## a free-standing (0001) film of 7 cation layers cut from α (corundum, R-3c) Al2O3, indexed on a 4.8 × 4.8 × 13.0 Å cell, 2×2 cell, bare, doped with 2 N for O and 1 O vacancy per 78 Å² cell, dopants in the second cation layer
one-shot HSE06 on r2SCAN+rVV10 orbitals and geometries results
remark: the same calculation in r2SCAN+rVV10 missed its lab check; includes a move of the O vacancy to the surface
segregation energy from the film's middle (negative if favorable): -0.957 eV per N

## substrate-free Hf₀.₅Zr₀.₅O₂ film 6 cation layers thick, cut parallel to the (101) plane of the tetragonal P42/nmc crystal, indexed on a 3.6 × 3.6 × 5.2 Å cell, Hf and Zr in alternate planes, bare, doped with 1 N for O and 1 F for O per 45 Å² cell, dopants in the outermost cation layer
r2SCAN+rVV10 results
remark: this method missed its lab check; the doped film is only metastable; the doped film is only metastable with the dopants in the middle
segregation energy from the film's middle (negative if favorable): -0.875 eV per N

## Pca2_1 ZrO₂ (001) slab in vacuum (6 cation layers), polar axis c, 1×2 cell, with 2 × (OH⁻ added on the positive face and H⁺ added on the negative face), doped with 1 N for O and 1 F for O per 53 Å² cell, dopants in the outermost cation layer at the polarization's negative face
r2SCAN+rVV10 results
remark: this method missed its lab check
segregation energy from the film's middle (negative if favorable): -1.534 eV per N